Calculated properties

MACE-MPA-0 (machine-learned potential) run on W2GeSi3 in Imma, (001) surface, 12.0 Å film finished: surface energy = 1.95 J/m²
PW91 run on In5AlN6 in P31m, no. 157, (10-10) facet, 10.4 Å thick layer (remark: doubtful: it includes the strain energy of another functional's geometry) finished: surface energy = 1.41 J/m²
PET-OMAD-S (machine-learned potential) run on MnP-type IrSi in Pnma, (100) surface, 11.1 Å film finished: surface energy = 2.76 J/m²
GGA-PBEsol run on AuAgZn2 in Fm-3m, (110) surface, 4.4 Å film finished: surface energy = 0.96 J/m²
MACE-MPA-0 (machine-learned potential) run on orthorhombic MgGeN2 in Pna21, (100) surface, 5.5 Å film finished: surface energy = 1.62 J/m²
PET-OMAD-S (machine-learned potential) run on GaAlN2 in Cm, no. 8, (010) facet, 4.8 Å thick layer finished: surface energy = 2.15 J/m²
PET-OMAD-S (machine-learned potential) run on PtNiGe2 in Pmn2_1, no. 31, (100) facet, 7.2 Å thick layer finished: surface energy = 1.47 J/m²
PBE+D3 run on ZnSnO3 in C2/m, no. 12, (100) facet, 10.4 Å thick layer (remark: doubtful: it includes the strain energy of another functional's geometry) finished: surface energy = 1.13 J/m²
GGA-PBE run on baddeleyite TiO2, (001) facet, 4.9 Å thick layer (remark: doubtful: it includes the strain energy of another functional's geometry) finished: surface energy = 0.52 J/m² [expt.: TiO2 (rutile, P42/mnm): mean surface energy = 2.2 J/m² (surface enthalpy)]
SevenNet-l3i5 (machine-learned potential) run on MgMnGe in P4/nmm, no. 129, (100) facet, 3.9 Å thick layer finished: surface energy = 0.99 J/m²
GGA-PBE run on Hf4TiC5 in C2/m, no. 12, (100) facet, 4.6 Å thick layer (remark: doubtful: it includes the strain energy of another functional's geometry) finished: surface energy = 4.28 J/m²
r²SCAN run on NiCuAl2 in Cm, (010) surface, 4.4 Å film (remark: doubtful: it includes the strain energy of another functional's geometry) finished: surface energy = 1.94 J/m²
WC run on Ga5As2Sb3 in Imm2, no. 44, (100) facet, 4.2 Å thick layer (remark: doubtful: it includes the strain energy of another functional's geometry) finished: surface energy = 0.51 J/m²
BLYP run on hcp Pd, (10-10) facet, 14.4 Å thick layer (remark: doubtful) finished: surface energy = 0.89 J/m² [expt.: Pd (fcc, Fm-3m): mean surface energy = 2.1 J/m²]
PET-OMat-S (machine-learned potential) run on Ag2CuAl2 in C2/m, no. 12, (001) facet, 9.3 Å thick layer finished: surface energy = 0.96 J/m²
r²SCAN run on NbMnP in Pnma, no. 62, (010) facet, 5.4 Å thick layer (remark: doubtful: it includes the strain energy of another functional's geometry) finished: surface energy = 2.14 J/m²
r²SCAN run on Sc2TiSiO7 in Cm, no. 8, (010) facet, 4.3 Å thick layer finished: surface energy = 1.52 J/m²
GGA-PBEsol run on Au3Cu in Pm-3m, no. 221, (111) facet, 6.9 Å thick layer finished: surface energy = 1.09 J/m²
r²SCAN run on Mn2Sb in P4/nmm, no. 129, (100) facet, 7.7 Å thick layer (remark: not the ground state; doubtful: it includes the strain energy of another functional's geometry) finished: surface energy = 0.87 J/m²
MACE-MPA-0+D3(BJ) (machine-learned potential) run on TiNiSi in F-43m, no. 216, (110) facet, 3.9 Å thick layer finished: surface energy = 2.58 J/m²
r²SCAN run on KYS2 in R-3m, no. 166, (11-20) facet, 4.1 Å thick layer (remark: doubtful: it includes the strain energy of another functional's geometry) finished: surface energy = 0.59 J/m²
GGA-PBE run on Au6Cu in R-3m, no. 166, (11-20) facet, 4.4 Å thick layer finished: surface energy = 0.99 J/m²
PET-MAD-S 1.6+D3(BJ) (machine-learned potential) run on Zn5Se2Te3 in R3m, no. 160, (11-20) facet, 6.3 Å thick layer finished: surface energy = 0.51 J/m²
revTPSS run on SnS2 in Fd-3m, (001) surface, 10.4 Å film (remark: doubtful: it includes the strain energy of another functional's geometry) finished: surface energy = 0.34 J/m²
PET-MAD-S 1.6 (machine-learned potential) run on NaBi3 in P6_3/mmc, no. 194, (0001) facet, 5.6 Å thick layer finished: surface energy = 0.24 J/m²
DFT-LDA run on orthorhombic ZnSiN2, (010) facet, 6.2 Å thick layer (remark: doubtful: it includes the strain energy of another functional's geometry) finished: surface energy = 2.54 J/m²
DFT-LDA run on Ni2GeSi in Pmn21, (010) surface, 5.2 Å film (remark: doubtful: it includes the strain energy of another functional's geometry) finished: surface energy = 2.12 J/m²
GGA-PBE run on K6Cl5Br in P2/m, no. 10, (110) facet, 3.9 Å thick layer finished: surface energy = 0.26 J/m²
r²SCAN run on Mo in Im-3m, (110) surface, 11.1 Å film finished: surface energy = 3.08 J/m² [expt.: Mo (Im-3m): mean surface energy = 1.96 J/m² (solid at melting point)]
r²SCAN run on PtNi4Al5 in P4/mmm, no. 123, (110) facet, 4.1 Å thick layer (remark: doubtful: it includes the strain energy of another functional's geometry) finished: surface energy = 1.71 J/m²
WC run on Rh in Fm-3m, (111) surface, 8.9 Å film (remark: doubtful: it includes the strain energy of another functional's geometry) finished: surface energy = 2.41 J/m²
CHGNet 0.3.0 (machine-learned potential) run on orthorhombic PdGe, (010) facet, 7.1 Å thick layer finished: surface energy = 0.61 J/m²